According to HSE12, Mg3NF3 in Pm-3m has a calculated Eg^dir of 5.878 eV.
At the hybrid DFT (HSE06) level, trigonal Hg2BeTe3 in P3m1 shows a calculated Eg^dir of 0.690 eV.
At the hybrid DFT (HSE06) level, trigonal GaLiSbH in P3m1 shows a calculated Eg^dir of 2.085 eV.
At the HISS level, trigonal Cu2Mg2Ba3As4 in P-3m1 shows a calculated Eg^dir of 1.523 eV and a hole eff. mass (directional harmonic avg.) of 0.204 m0.